First-principles data

(10-11)-oriented rhombohedral Al2Cr2V3 surface [R-3m, No. 166], film 14.3 angstroms in thickness by PBEsol (remark: doubtful) → surface formation energy 3.03 J m⁻²
rhombohedral CdIn4O8Zn [R3m, No. 160], neutral indium-site vacancy (6-fold site), vs. pure elements, 28 atoms/cell by SevenNet-0 (machine-learned potential) → defect formation energy 7.82 eV
hexagonal Co2Pd [P-62m, No. 189], neutral cobalt antisite on the palladium site, Pd-rich case, periodic cell with 36 atoms by PBEsol → defect formation energy -0.28 eV
BaAu2F12 [P-4m2] by PET-MAD-S 1.6+D3(BJ) (machine-learned potential) → formation energy per atom -1.71 eV per atom
tetragonal Al5Fe [I4/mcm, No. 140], mercury incorporated on the aluminum sublattice (2-fold site), substituted fraction x = 1/40 by PET-OMAD-S (machine-learned potential) → energy of substitution 0.87 eV
Mg2Ge [P4/nmm], Al substituting for Mg (12-fold site), 1 in 16 by PET-MAD-S 1.6 (machine-learned potential) → energy of substitution 0.30 eV
Ag4Cu [P4/mmm], (110) surface, 4.0 Å film by HSE06 → theoretical energy band gap 0.00 eV
monoclinic Ba3O6W [C2/m, No. 12] by HSE06 → volume 16.9 Å³ per atom
tetragonal NaSe2 [I-42d, No. 122], sulfur incorporated on the selenium sublattice (4-fold site), substituted fraction x = 1/32 by PBEsol → energy of substitution -0.06 eV
(100)-oriented tetragonal Cd2Hg2MgS5 surface [I-4m2, No. 119], film 6.2 angstroms in thickness by HSE06 → electron affinity χ 4.03 eV
monoclinic CoNiZr2 [P21/m, No. 11] by EAM (force field) (remark: doubtful: it relaxed to a cell whose proportions differ from the given one's by over 8%) → volume 16.0 Å³ per atom
(311)-oriented Si surface, 6.6 Å slab, dangling bonds saturated with H by LDA (remark: doubtful: it includes the strain energy of another functional's geometry) → surface formation energy with respect to the bulk and H2 molecules 0.250 J m⁻²
monoclinic Ag2Ba3Pd7 [C2/m, No. 12], zinc incorporated on the silver sublattice, substituted fraction x = 1/6 by r2SCAN+SOC (remark: doubtful: it includes the strain energy of another functional's geometry) → energy of substitution -0.59 eV
H2LiN, neutral lithium-site vacancy in a sheet, supercell of 48 atoms by LAK → theoretical maximum gap around the Fermi energy 3.396 eV, theoretical occupied-unoccupied gap 0.000 eV
La4BiAs2Te [P2/m], neutral Bi vacancy, 32-atom cell by LDA → DOS within ~0.4 eV of E_F 0.431 states/eV per atom
tetragonal Al5CoCu2Ni2 [P4mm, No. 99], zinc incorporated on the aluminum sublattice (next to 6 Al, 4 Co and 4 Cu), substituted fraction x = 1/20 by r2SCAN (remark: doubtful) → net spin magnetization integrated over the cell 2.393 μB
(100)-oriented orthorhombic Nb2Pd surface [Fmmm, No. 69], film 7.2 angstroms in thickness by mBEEF → DOS within ~0.2 eV of E_F 0.942 states/eV per atom
CoHf2Ni6, (001) thin film, about 12 Å thick, orientation given in the ordered crystal's axes, with platinum in place of the outermost nickel by HSE06 → total magnetic moment per atom 0.44 μB/atom
(110)-oriented orthorhombic PtTa surface [Cmcm, No. 63], film 10.8 angstroms in thickness by PBEsol → surface formation energy 2.42 J m⁻²
Sr3SSe2 [Immm], (010) surface, 9.2 Å film by BLYP → electron affinity χ 1.77 eV
(001)-oriented cubic InPtSr surface [P213, No. 198], film 3.5 angstroms in thickness by LDA → DOS within ~0.2 eV of E_F 0.899 states/eV per atom
BiLu2O2, (101) thin film, about 7 Å thick, orientation given in the ordered crystal's axes, with yttrium in place of the outermost lutetium by r2SCAN → DOS within ~0.2 eV of E_F 0.200 states/eV per atom
FePt2Ga [I4/mmm] by SCAN+rVV10 → DOS within ~0.2 eV of E_F 0.404 states/eV per atom, average Fermi velocity 5.438 10⁵ m/s, DOS spin polarization near E_F -45.52 %, maximum local spin moment 3.227 μB
Pd5Te [C2/m], (010) surface, 7.9 Å film by HSEsol → theoretical energy band gap 0.00 eV; vs measured: bulk Pd5Te (phase not stated): band gap = 0 eV (a metal, no gap)
monoclinic Mg3Se4Te4Zn5 [Pm, No. 6], neutral tellurium-site vacancy (site 1 of 4), supercell of 32 atoms by HSE06 → theoretical maximum gap around the Fermi energy 1.850 eV, theoretical occupied-unoccupied gap 1.850 eV
monoclinic Ga2In2S3Te3 [Cm, No. 8] by r2SCAN (remark: doubtful) → extinction coefficient k at 193 nm 2.246
CrAs2 [Cmc21], (110) surface, 8.8 Å film by r2SCAN+rVV10 → surface formation energy 0.87 J m⁻²
monoclinic Se4TiZr [P2/m, No. 10] by r2SCAN+D3(BJ) → a-axis lattice constant 6.089 angstrom, lattice parameter b 3.669 angstrom, c-axis length 6.359 angstrom, cell angle beta (conventional cell) 90.05 °
tetragonal BPSi2 [I-42d, No. 122] by PBEsol → theoretical maximum gap around the Fermi energy 0.224 eV, theoretical occupied-unoccupied gap 0.224 eV
TaNb2VN4 [P3m1] by MACE-MPA-0 (machine-learned potential) → formation energy per atom -1.01 eV per atom
Ag2In, (101) thin film, roughly 8 Å in thickness, a {610} face of the cubic parent, outermost indium substituted with gold by HISS → work function Φ 4.30 eV
O4SiZn2-V [Imma, No. 74], lead incorporated on the zinc sublattice (site 3 of 3), substituted fraction x = 1/8 by HSE06 → energy of substitution 3.05 eV